Task: estimate the rev-vdW-DF2 result for Ru(10-15): cyclo[C(CC)CCHCHCHCH]* → cyclo[C(CC)CCCHCHCH]* + H* (remark: not checked against measurements).
Answer: reaction energy (each species adsorbed separately) 0.03 eV

Q: What does optB88-vdW//rev-vdW-DF2 give for surface decomposition of CH2OH* to HCHO* + H* on the Si termination of NiSi2(111) (remark: not checked against measurements)?
A: The reaction energy (each species adsorbed separately) is -0.32 eV.

Q: What does optB88-vdW//rev-vdW-DF2 give for Mo–ligand bond scission in Mo(N(CH3)2)* forming Mo* and N(CH3)2* on Mo5Si3(110) with Si termination (remark: this method puts whole depositions too far uphill)?
A: The reaction energy (each species adsorbed separately) is 0.38 eV.

Q: What does r2SCAN+rVV10 give for the ligand transfer F* + Si(CH3)4 → CH3* + SiF(CH3)3, which hands CH3 to a top Hf atom (originally bonded to 5 F and 3 O) on F-covered monoclinic HfO2(-111), 18.3 F atoms/nm² (1.31 nm² cell) (remark: not checked against measurements; other bonds change too; the starting site has a lower form; the surface is metastable, as it has a lower form)?
A: The reaction energy (from the separated reactants to the adsorbed products, before desorption) is 0.28 eV.

Task: estimate the r2SCAN+rVV10//rev-vdW-DF2 result for the reaction SiH3Br* → SiH3* + Br* on Si-terminated tetragonal WSi2(112) (remark: not checked against measurements).
Answer: reaction energy (each species adsorbed separately) -1.44 eV

Q: What does rev-vdW-DF2 give for the bond scission of adsorbed BHCl that gives BCl* and H* on molybdenum (321) (remark: not checked against measurements)?
A: The reaction energy (each species adsorbed separately) is -0.61 eV.

Task: estimate the RPBE//rev-vdW-DF2 result for *SiI3CH3 → *CH3 + *SiI3 on the Si-terminated (111) facet of C54-TiSi2 (remark: not checked against measurements).
Answer: reaction energy (each species adsorbed separately) -0.23 eV

Q: What does ωB97M-V//r2SCAN+rVV10 with a CCSD(T) cluster correction give for the reaction SiH2(g) → SiH2* (addition to dangling bonds; one Si atom bonds to the bare site) at a bare Si atom on 4H-SiC(11-20) that is otherwise covered with H (a neighbouring C bears H, 1.07 nm² cell) (remark: not checked against measurements; a structure isn't fully relaxed)?
A: The reaction energy (from the separated reactants to the product) is -2.55 eV.

Q: What does ωB97M-V//r2SCAN+rVV10 give for the reaction [C2H3O2]* + Hf(NEtMe)4 → NEtMe* + [C2H3O2]Hf(NEtMe)3 (Hf(NEtMe)4 = tetrakis(ethylmethylamido)hafnium) at a full inhibitor layer of acetic acid (bound by AcOH + OH* → C2H3O2* + H2O; 3.4 per nm²), less one molecule per cell, on a-SiO2 slab with 4.1 surface OH per nm² (1.45 nm² cell) (remark: not checked against measurements; one patch of a glass that a learned potential made; the slab has a lower form)?
A: The reaction energy (from the separated reactants to the adsorbed products) is -1.76 eV and the reaction energy (from the separated reactants to the separated products) is -0.77 eV.

Task: estimate the RPBE//rev-vdW-DF2 result for the bond scission of adsorbed CH2CHCH2 that gives CH2CHCH* and H* on rhodium (211) (remark: not checked against measurements).
Answer: reaction energy (each species adsorbed separately) 0.57 eV

Q: What does rev-vdW-DF2 give for Ir(111): cyclo[CCH2CH2CHCHCH2CH2CH]* → cyclo[CCH2CH2CHCCH2CH2CH]* + H* (remark: not checked against measurements)?
A: The reaction energy (each species adsorbed separately) is -0.47 eV.

Q: What does optB88-vdW//r2SCAN+rVV10 give for the reaction Hf(MeCp)2Me(OMe) → C14H19HfO* + H* (by C-H scission; Hf(MeCp)2Me(OMe) = methoxo(methyl)bis(methylcyclopentadienyl)hafnium) at a full inhibitor layer of pyridine (bound by pyridine → C5H4N* + ½ H2; 4.7 per nm²) on bare W(110) (1.48 nm² cell) (remark: not checked against measurements; a product has no bond to the surface, and might desorb; the inhibitors move aside, over an unknown barrier)?
A: The reaction energy (from the separated reactants to the adsorbed products) is 0.28 eV.